Calculated properties

| compound | space group | method | formation energy from the elements [eV/atom] |
|---|---|---|---|
| V2TaMnO8 | Cmmm | r2SCAN+U | -2.58 |